First-principles data

Formula	Symmetry	System	Functional	Remark	Result	lab value
hexagonal carborundum(10-10) slab	P6<sub>3</sub>/mmc	10.0 Å thick film	PBE+D3(BJ)	-	work function 6.00 eV	SiC (phase not stated): work function = 3.5 eV (effective Richardson value, thermionic emission)
fct iron platinum(110) slab	-	11.4 Å thick film	GGA-PBEsol	-	work function 5.07 eV	-
monoclinic GeSb<sub>2</sub>SnTe<sub>5</sub>(010) slab	Cm	9.1 Å thick film	GGA-PBE	doubtful: it includes the strain energy of another functional's geometry	surface energy 0.19 J/m2	-
corundum-type dititanium trioxide	R-3c	-	GGA-PBEsol	-	formation energy -3.04 eV/atom	formation enthalpy = -3.1525 eV/atom (s-A (low-temperature), 298 K)